1. bare Ru(10-10) surface, aniline adsorbed, 0.92 nm² cell: RPBE//r²SCAN+rVV10 (remark: not checked against measurements; its electronic state is in doubt; r2SCAN+rVV10's magnetism here may be an artefact) molecular E_ads, negative for exothermic adsorption -0.76 eV
2. amorphous Al2O3 surface bearing 7.2 OH groups per nm², MoO2Cl2 adsorbed on a full inhibitor layer of (dimethylamino)trimethylsilane (bound by SiMe3(NMe2) + H* → SiC3H9* + C2H7N; 2.7 per nm²), 1.11 nm² cell: optB88-vdW//r²SCAN+rVV10 (remark: not checked against measurements; one patch of a glass that a learned potential made; the slab has a lower form) molecular E_ads, negative for exothermic adsorption -0.78 eV